First-principles data

## Cs₃PdH₅ (P4/mbm)
r2SCAN results
upper limit of the phonon spectrum: 1871 cm⁻¹